Relaxed structures from a DFT study of the etch step (*N)SiF3 + HCl(g) → *NH + SiClF3(g) (HCl breaking the last Si-N back bond; once the site has reacted with 2 HF; the site also has a dative bond to *NH2) on amorphous Si3N4 with 4.3 NH2 and 4.3 NH per nm²

They can include metastable forms, forms that only their symmetry keeps from distorting, and reference structures, such as a clean host or a free molecule. Many lattices were held, and may come from another functional. Learned potentials proposed many of the starting structures, and made any amorphous part.

A slab (1 Cl, 3 F, 29 H, 45 N and 31 Si atoms), relaxed in r2SCAN+rVV10 with the first 39 atoms held:
109
Lattice="10.7284 0 0 0.5929 10.8538 0 0 0 25" pbc="T T F"
H 2.188 4.547 6
H 5.754 2.33 6.18
H 10.494 4.261 6.169
H 3.997 7.335 6.398
H 6.981 8.052 6.418
H 3.483 2.948 6.589
H 6.258 10.457 6.727
H 5.228 4.859 6.786
Si 1.007 4.577 6.898
H 1.956 8.568 7.009
H 10.335 1.802 7.179
N 3.734 6.919 7.282
Si 5.192 1.868 7.478
N 3.711 2.662 7.536
N 8.811 6.255 7.483
H 2.967 10.382 7.474
N 5.474 0.144 7.553
H 8.732 0.884 7.606
H 11.187 8.916 7.608
N 0.959 6.191 7.706
Si 7.428 7.49 7.714
N 8.138 0.096 7.828
Si 4.791 5.75 7.882
Si 2.231 7.385 7.867
N 10.335 8.554 8.019
N 1.193 3.546 8.275
Si 10.277 6.88 8.401
N 3.258 10.443 8.433
Si 10.619 2.415 8.501
N 6.178 6.616 8.522
Si 6.697 0.455 8.707
N 6.376 2.136 8.839
Si 2.889 3.427 8.774
Si 9.291 9.658 8.783
Si 8.696 4.95 8.914
N 7.897 8.588 8.904
N 9.094 3.269 8.985
N 3.942 4.813 9.137
N 2.371 7.853 9.543
Si 2.254 0.797 9.625
N 0.529 1.122 9.553
Si 3.482 9.261 9.631
N 9.815 5.961 9.778
Si 7.492 3.024 9.85
N 7.281 4.738 9.905
N 4.977 8.628 10.001
Si 6.64 8.914 10.041
N 3 2.301 10.067
Si 6.438 6.202 10.214
N 7.107 10.526 10.343
N 9.643 10.494 10.319
Si 3.938 5.101 10.814
N 3.403 10.559 10.814
Si 10.526 0.225 10.885
H 0.361 3.682 11.073
Si 1.952 7.111 11.08
N 7.051 7.587 11.092
N 2.315 5.423 11.158
N 5.039 6.277 11.25
Si 10.06 5.716 11.442
N 7.727 2.416 11.47
Si 8.421 10.311 11.519
Si 4.704 7.935 11.614
N 0.958 9.655 11.637
Si 3.642 2.464 11.681
N 4.635 3.806 11.652
N 10.34 4.025 11.668
N 0.384 7.037 11.756
H 1.977 5.057 12.045
N 3.04 7.985 12.139
N 4.738 1.239 12.178
N 10.494 1.34 12.239
Si 9.367 2.725 12.287
Si 4.368 10.684 12.264
Si 10.63 8.538 12.444
N 8.959 8.84 12.386
N 8.786 6.029 12.546
Si 7.922 7.489 12.546
Si 6.423 1.713 12.56
H 4.892 4.172 12.561
N 5.268 9.265 12.582
N 7.385 0.35 12.912
N 2.362 2.588 12.859
Si 2.132 9.299 12.869
H 8.364 5.242 13.022
Si 1.252 1.293 13.181
N 2.921 10.759 13.342
H 5.742 9.12 13.469
H 7.89 10.636 13.745
N 9.106 3.164 13.932
N 0.854 8.741 13.898
N 6.305 2.658 14.021
N 6.991 7.578 14.007
H 6.262 6.884 14.14
H 5.47 3.212 14.175
H 9.594 4.011 14.202
F 3.649 4.353 14.225
H 8.143 3.161 14.271
Si 2.406 3.29 14.443
H 0.97 8 14.577
N 0.923 1.934 14.796
H 6.384 2.044 14.828
F 1.36 4.439 14.85
H 10.695 2.31 14.867
H 7.552 7.607 14.85
H 1.11 1.305 15.568
F 3.204 2.531 15.646
H 4.221 0.89 15.693
Cl 5.638 10.77 15.9

A slab (1 Cl, 3 F, 29 H, 45 N and 31 Si atoms), relaxed in r2SCAN+rVV10 with the first 39 atoms held:
109
Lattice="10.7284 0 0 0.5929 10.8538 0 0 0 25" pbc="T T F"
H 2.188 4.547 6
H 5.754 2.33 6.18
H 10.494 4.261 6.169
H 3.997 7.335 6.398
H 6.981 8.052 6.418
H 3.483 2.948 6.589
H 6.258 10.457 6.727
H 5.228 4.859 6.786
Si 1.007 4.577 6.898
H 1.956 8.568 7.009
H 10.335 1.802 7.179
N 3.734 6.919 7.282
Si 5.192 1.868 7.478
N 3.711 2.662 7.536
N 8.811 6.255 7.483
H 2.967 10.382 7.474
N 5.474 0.144 7.553
H 8.732 0.884 7.606
H 11.187 8.916 7.608
N 0.959 6.191 7.706
Si 7.428 7.49 7.714
N 8.138 0.096 7.828
Si 4.791 5.75 7.882
Si 2.231 7.385 7.867
N 10.335 8.554 8.019
N 1.193 3.546 8.275
Si 10.277 6.88 8.401
N 3.258 10.443 8.433
Si 10.619 2.415 8.501
N 6.178 6.616 8.522
Si 6.697 0.455 8.707
N 6.376 2.136 8.839
Si 2.889 3.427 8.774
Si 9.291 9.658 8.783
Si 8.696 4.95 8.914
N 7.897 8.588 8.904
N 9.094 3.269 8.985
N 3.942 4.813 9.137
N 2.371 7.853 9.543
N 0.527 1.122 9.549
Si 2.251 0.801 9.619
Si 3.478 9.263 9.639
Si 7.492 3.026 9.849
N 9.815 5.962 9.779
N 7.28 4.739 9.903
N 4.978 8.654 10.043
Si 6.645 8.91 10.041
N 2.998 2.302 10.067
Si 6.436 6.203 10.214
N 7.107 10.524 10.345
N 9.644 10.495 10.316
Si 3.932 5.1 10.813
N 3.384 10.564 10.815
Si 10.528 0.221 10.882
H 0.349 3.692 11.069
Si 1.947 7.109 11.087
N 7.048 7.588 11.09
N 2.309 5.422 11.156
N 5.031 6.276 11.233
Si 10.043 5.719 11.447
N 7.725 2.419 11.468
Si 8.423 10.311 11.516
Si 4.715 7.923 11.639
N 0.953 9.648 11.636
Si 3.64 2.463 11.681
N 4.627 3.809 11.661
N 10.33 4.028 11.671
N 11.103 7.035 11.767
H 1.966 5.048 12.038
N 4.74 1.231 12.165
N 10.497 1.335 12.235
N 3.039 7.977 12.15
Si 4.364 10.682 12.249
Si 9.367 2.719 12.287
Si 10.617 8.539 12.448
N 8.945 8.838 12.375
N 8.76 6.018 12.549
Si 6.424 1.713 12.556
H 4.876 4.183 12.57
Si 7.902 7.487 12.56
N 5.272 9.259 12.635
N 7.399 0.358 12.909
N 2.362 2.576 12.863
H 8.291 5.207 12.935
Si 2.126 9.292 12.87
Si 1.252 1.282 13.182
N 2.928 10.746 13.347
H 5.261 9.086 13.635
H 7.911 10.648 13.744
N 9.111 3.151 13.935
N 0.843 8.75 13.9
N 6.303 2.647 14.022
N 6.974 7.426 14.009
H 5.485 3.225 14.176
H 9.569 4.019 14.189
H 8.149 3.128 14.276
F 3.665 4.314 14.252
Si 2.419 3.258 14.457
H 6.814 8.267 14.545
H 7.188 6.666 14.64
H 0.946 8.019 14.592
N 0.921 1.912 14.798
H 6.368 2.03 14.829
H 10.697 2.3 14.864
F 1.385 4.406 14.894
H 4.199 0.776 15.607
H 1.097 1.277 15.569
F 3.221 2.457 15.632
Cl 5.649 10.717 15.936

A slab (1 Cl, 3 F, 29 H, 45 N and 31 Si atoms), relaxed in r2SCAN+rVV10 with the first 39 atoms held:
109
Lattice="10.7284 0 0 0.5929 10.8538 0 0 0 25" pbc="T T F"
H 2.188 4.547 6
H 5.754 2.33 6.18
H 10.494 4.261 6.169
H 3.997 7.335 6.398
H 6.981 8.052 6.418
H 3.483 2.948 6.589
H 6.258 10.457 6.727
H 5.228 4.859 6.786
Si 1.007 4.577 6.898
H 1.956 8.568 7.009
H 10.335 1.802 7.179
N 3.734 6.919 7.282
Si 5.192 1.868 7.478
N 3.711 2.662 7.536
N 8.811 6.255 7.483
H 2.967 10.382 7.474
N 5.474 0.144 7.553
H 8.732 0.884 7.606
H 11.187 8.916 7.608
N 0.959 6.191 7.706
Si 7.428 7.49 7.714
N 8.138 0.096 7.828
Si 4.791 5.75 7.882
Si 2.231 7.385 7.867
N 10.335 8.554 8.019
N 1.193 3.546 8.275
Si 10.277 6.88 8.401
N 3.258 10.443 8.433
Si 10.619 2.415 8.501
N 6.178 6.616 8.522
Si 6.697 0.455 8.707
N 6.376 2.136 8.839
Si 2.889 3.427 8.774
Si 9.291 9.658 8.783
Si 8.696 4.95 8.914
N 7.897 8.588 8.904
N 9.094 3.269 8.985
N 3.942 4.813 9.137
N 2.371 7.853 9.543
Si 2.251 0.793 9.624
N 0.524 1.118 9.556
Si 3.486 9.26 9.63
Si 7.495 3.024 9.844
N 9.815 5.96 9.781
N 7.279 4.735 9.9
N 4.979 8.624 10.002
Si 6.642 8.911 10.043
N 2.994 2.293 10.062
Si 6.439 6.198 10.215
N 7.102 10.526 10.346
N 9.64 10.489 10.323
Si 3.933 5.107 10.816
N 3.412 10.559 10.814
Si 10.525 0.217 10.885
Si 1.948 7.113 11.077
N 7.061 7.582 11.089
H 0.397 3.682 11.165
N 2.306 5.426 11.151
N 5.042 6.275 11.252
Si 10.055 5.715 11.446
N 7.748 2.407 11.457
Si 8.416 10.314 11.524
N 4.612 3.798 11.612
Si 4.703 7.929 11.614
N 0.958 9.649 11.637
Si 3.637 2.461 11.674
N 10.333 4.027 11.702
N 11.109 7.037 11.759
H 2.005 5.092 12.064
N 3.039 7.979 12.139
N 4.733 1.246 12.226
N 10.497 1.328 12.249
Si 9.364 2.707 12.274
Si 4.375 10.679 12.267
Si 10.623 8.537 12.446
N 8.952 8.845 12.397
H 5.062 4.051 12.485
N 8.769 6.021 12.537
Si 6.426 1.737 12.551
Si 7.919 7.484 12.55
N 5.275 9.259 12.578
N 2.341 2.585 12.847
N 7.386 0.369 12.912
Si 2.133 9.29 12.866
Si 1.259 1.273 13.185
H 8.511 5.277 13.175
N 2.929 10.744 13.34
H 5.738 9.108 13.47
H 7.854 10.659 13.743
N 6.206 2.839 13.834
N 9.041 3.186 13.906
N 0.853 8.743 13.9
N 6.992 7.577 14.014
H 6.906 3.51 14.106
F 3.426 4.569 14.104
H 6.29 6.861 14.173
H 9.767 3.744 14.338
H 5.38 2.85 14.411
Si 2.375 3.359 14.386
H 8.58 2.567 14.558
H 0.969 7.999 14.576
N 1.001 1.827 14.845
F 1.186 4.342 14.848
H 7.547 7.674 14.857
H 10.796 2.136 15.088
H 1.336 1.169 15.541
F 3.289 2.693 15.558
H 4.318 0.952 15.657
Cl 5.643 10.767 15.867
